{"formula": "Hf₂TiN₂Cl₂", "sg": "R3m", "xc": "r2SCAN+rVV10", "smallest principal plasma frequency ħω_p [eV]": 0.24, "planar-surface α_s [%]": 36, "negative of the ratio of the real to the imaginary part of the permittivity at 633 nm": 0.88, "reflectance R at λ = 633 nm [%]": 67, "reflectance contrast between polarisations at 633 nm [points]": 29}